Simulation summary

compound, case, functional, intrinsic atomic orbital partial charge on bismuth [e], mean intrinsic atomic orbital charge per imidazole ligand [e], mean net charge per inner-sphere water molecule in the intrinsic atomic orbital basis [e], maximum hydrogen IAO charge [e]
aqueous [Bi(C3H4N2)2(H2O)6]³⁺, "dodecahedral, singlet, ligand bound by 2 ring N, protonated at ring N ×2; ligand, in any protonation state: imidazole", ωB97M-V/SMD//B3LYP-D4 with no outer waters, 1.73, 0.30, 0.11, 0.431